| compound | symmetry | case | functional | result |
|---|---|---|---|---|
| Ti4NiAg | #123 | - | PBEsol | formation energy -0.19 eV per atom |
| V72Ge23AsN24 | Fmm2 | no spin | r2SCAN | density 6.77 g/cm³; cohesive energy 5.34 eV/atom; states at Fermi level 0.623 per eV per atom |